{"compound": "SnSi2Ge3", "space_group": "Cmc21", "method": "HSE", "remark": "doubtful", "theoretical electronic band gap [eV]": 0.2}